## Sr2HfO4 [Pbam]
GGA-PBEsol results
calculated VBM–CBM gap: 3.40 eV

## orthorhombic VInO4
PBEsol0 results
calculated VBM–CBM gap: 5.36 eV

## AlMg2NaS4 [I-42m, tetragonal]
HSE12s results
calculated VBM–CBM gap: 4.56 eV

## K3CsS2 [P-4m2, tetragonal]
DD-RSH-CAM results
calculated VBM–CBM gap: 4.08 eV

## ZnRhHf4 [P4/mmm, tetragonal]
PBEsol+SOC results
calculated VBM–CBM gap: 0.00 eV

## Si6GeC5 [P31m, trigonal]
TPSS results
calculated VBM–CBM gap: 1.49 eV

## Fe2SiGe [P4/mmm]
r²SCAN results
calculated VBM–CBM gap: 0.00 eV

## ReFePd [P3m1]
HSE results
remark: not the ground state; doubtful
calculated VBM–CBM gap: 0.00 eV

## Y4Al2O [I4/mmm]
HSE12 results
calculated VBM–CBM gap: 0.00 eV

## Pd2ZrO6 [P-31m, trigonal], +0.5% uniaxial strain parallel to [1-100]
r²SCAN results
calculated VBM–CBM gap: 1.51 eV

## Ca2Au2PBi [P3m1, trigonal], P = 4 GPa
HSE results
calculated VBM–CBM gap: 0.00 eV

## SnCa3S4 [P4/mmm, tetragonal]
HSE results
calculated VBM–CBM gap: 0.74 eV